PBEsol+DMFT gives the (100) surface of MnRh2Sb (I4/mmm) (6.1 Å film) a calculated band gap of 0.00 eV.

r2SCAN predicts that the (11-20) surface of CoNi2InSb (P-6m2) (6.2 Å film) has a mean distance to the nearest neighbour of 2.456 Å, a distance between the film's outermost nuclei of 4.368 Å and a shortest distance between two atoms of 2.366 Å.

SOGGA predicts that double perovskite La2ZnRhO6 has a calculated band gap of 0.00 eV.

PBEsol gives Sr2RuCo3Ge4 (C222) (remark: doubtful: it relaxed to a cell whose proportions differ from the given one's by over 8%) a density of states within about 0.4 eV of the Fermi level of 0.622 states/eV per atom.

r2SCAN gives a substitutional chlorine impurity at the selenium site (site 3 of 8) in HgZn7Se8 (Pm) (1 out of 16) a lattice constant a of 7.029 Å, a lattice constant b of 4.038 Å, a lattice constant c of 13.56 Å, a mean distance from the doped site to its 4 nearest neighbours of 2.608 Å and a change in volume per atom of 0.642 %.

PBEsol gives ZrSc3Ir6In4 (Pm) a volume of 18.2 Å³ per atom.

rev-vdW-DF2 predicts that Bi substituting for Sb (10-fold site) in Ni5Sb2 (P-1) (1 in 8) (remark: doubtful: it includes the strain energy of another functional's geometry) has a substitution energy of 1.12 eV.

MACE-MPA-0+D3(BJ) (machine-learned potential) predicts that CaTa2O6 (C2/m) has a lowest optical phonon at the zone centre (negative if imaginary) of 106.6 cm⁻¹.